Computed values

Crystal & Space group & System & Method & Remark & Result \\
\hline
SiC (silicon carbide) & F4̄3m, #216 & interstitial oxygen at the 90° Shockley partial with an silicon core, Burgers vector 1/6⟨112⟩, line along ⟨110⟩, glide plane (111), core structure: glide set, with the double-period reconstruction, one defect per 12.3 Å of line & HSE06 on r²SCAN geometries & not checked against measurements & most stable charge state (at the core, Fermi level at mid-gap) 0.00 e; most stable charge state (in the bulk, Fermi level at mid-gap) 0.00 e; transition level above the bulk valence band (+2/0, at the core) 1.01 eV \\
Si & Fd-3m & Ir on Si's site at the 30° Shockley partial, Burgers vector 1/6⟨112⟩, line along ⟨110⟩, glide plane (111), core structure: glide set, with its core atoms paired along the line, one defect per 15.4 Å of line & HSE06 on r²SCAN geometries & not checked against measurements & most stable charge state (at the core, Fermi level at mid-gap) -1 e; most stable charge state (in the bulk, Fermi level at mid-gap) 1 e; transition level above the bulk valence band (+1/0, at the core) 0.27 eV; transition level above the bulk valence band (0/-1, at the core) 0.33 eV; transition level above the bulk valence band (+1/0, in the bulk) 0.61 eV; transition level above the bulk valence band (0/-1, in the bulk) 0.93 eV \\
Ni_i in amorphous WO₃ & - & EF halfway between the valence and conduction band edges & r2SCAN & not checked against measurements; a learned potential made the glass & most stable charge state 2 e \\
GaP (gallium phosphide) & F4̄3m, #216 & Ni_Ga at the perfect screw dislocation, Burgers vector 1/2⟨110⟩, line along ⟨110⟩, core structure: glide set, reconstructed with a double period, one defect per 15.4 Å of line & HSE06 on r²SCAN geometries & not checked against measurements & most stable charge state (at the core, Fermi level at mid-gap) -1 e; most stable charge state (in the bulk, Fermi level at mid-gap) -1 e; transition level above the bulk valence band (+1/-1, at the core) 0.72 eV; transition level above the bulk valence band (-1/-2, at the core) 1.35 eV; transition level above the bulk valence band (0/-1, in the bulk) 0.38 eV; transition level above the bulk valence band (-1/-2, in the bulk) 1.64 eV \\
lead interstitial in hydrogenated silicon nitride glass (SiN:H), 20 at.% hydrogen & - & EF halfway between the valence and conduction band edges & HSE06 on r²SCAN geometries & not checked against measurements; the glass is a bond-switching model; no lower charge was tried; the guest binds to a flaw of the glass in some cells & most stable charge state 0.00 e \\
ZnTe & F-43m & Cd on Zn's site at the Te core of the 30° Shockley partial, Burgers vector 1/6⟨112⟩, line along ⟨110⟩, glide plane (111), lowest core structure found, one defect per 17.3 Å of line & HSE06 on r²SCAN geometries & not checked against measurements & most stable charge state (at the core, Fermi level at mid-gap) 0.00 e; most stable charge state (in the bulk, Fermi level at mid-gap) 0.00 e; transition level above the bulk valence band (+2/0, at the core) 0.69 eV \\
GaN (gallium nitride) & P6₃mc, #186 & B replacing Ga at a screw-type threading dislocation with a c-type Burgers vector, pure screw, b = [0001] along its own line, minimum-energy core found, single defect in a cell 10.4 Å long along the line & HSE06 on r²SCAN geometries & not checked against measurements & most stable charge state (at the core, Fermi level at mid-gap) 2 e; most stable charge state (in the bulk, Fermi level at mid-gap) 0.00 e; transition level above the bulk valence band (+2/0, at the core) 1.84 eV; transition level above the bulk valence band (0/-2, at the core) 2.78 eV \\